First-principles data

With HSE, we obtain for NaHgPO4 (space group #63) a calculated band gap of 2.89 eV.